Calculated properties

compound	system	theory	remark	net Ir growth per cycle at 400 °C [atoms/nm²]
thermal ALD of Ir on Ir(111) using Ir(CH₂CHCH₂)(CO)₃ and O₂	doses: 10 Pa for 2 s then 100 Pa for 10 s, with 5 s purges	a mean-field microkinetic model on rev-vdW-DF2 (worse than guessing on published processes)	this model missed its lab check; the model has no sink for the precursor's carbon, so any that stays limits growth; by-products leave only because the model's crowding weakens their binding; unlimited, CVD-like growth from an endless supply of gas, with solid C favoured; the outcome rests on a by-product's vapour pressure, which is very unsure	1300